compound, space group, system, functional, work function [eV]
Nb2CuCS2(11-20), "P3m1, no. 156", film 10.0 angstroms in thickness, vdW-DF3-opt1, 4.70